Q: What does r²SCAN molecular dynamics give for the recoil ejection of Al(OH) from the surface of hydroxylated α-Al2O3(1-102), with 4.1 terminal OH and 4.1 bridging OH per nm² (Al(OH) with 5 Al-O bonds to the surface given a translational kick straight out along the normal, its Al starting 2.26 Å under the highest atom, in a 1.22 nm² cell at 0 K) (remark: not checked against measurements; the threshold for a recoil of one of its atoms alone could be quite different)?
A: The recoil energy at the ejection threshold is 20.7 eV and the minimum recoil energy for ejection over the removal energy at frozen geometry is 1.66.